Compound, Symmetry, System, Theory, Energy of cleavage [J/m²]
S2 Sb2 Te1, "R3m, no. 160", "isolated sheet, 1 ML", PBEsol+D3(BJ)-ATM, 0.6
Br1 H2 Lu1, "R-3m, no. 166", "isolated sheet, 1 ML", PET-OMAD-S+D3(BJ) (machine-learned potential), 0.5
TaTe2, P-6m2, "sheet, 1 layer", r²SCAN+D3(BJ), 0.4
Ge1 Sb1 Te3, "P2_1/m, no. 11", "isolated sheet, 1 ML", r²SCAN+rVV10, 0.4
Al1 Mn1 Te4, "P2/m, no. 10", "isolated sheet, 2 monolayers", r²SCAN+rVV10, 0.4
platinum disulfide, "Pbca, no. 61", "isolated sheet, 3 monolayers", rev-vdW-DF2, 0.4
InSeF, C2/m, "sheet, 1 layer", HSE06+D3, 0.2
Ga1 In1 Se1 Te1, "P3m1, no. 156", "isolated sheet, 3 monolayers", HSE06+D3, 0.2
Hf3 S2 Se1 Te3, "R3, no. 146", "isolated sheet, 4 monolayers", rVV10, 0.4
NiSe2, P-3m1, "sheet, 3 layers", DFT (LDA), 0.7
Mn2SSe2, R-3m, "sheet, 1 layer", DFT (LDA), 0.4
C1 Se3 Ta3, "R-3, no. 148", "isolated sheet, 2 monolayers", vdW-DF3-opt2, 0.4
WReS4, Pmmn, "sheet, 1 layer", vdW-DF3-opt2, 0.4
Al2 Mg1 Se4, "R-3m, no. 166", "isolated sheet, 1 ML", HSE06+D3, 0.2
In2Ga2Se3Te, Pm, "sheet, 2 layers", r²SCAN+D3(BJ)-ATM, 0.2
As1 S2 Tl1, "P-1, no. 2", "isolated sheet, 2 monolayers", r²SCAN+rVV10, 0.4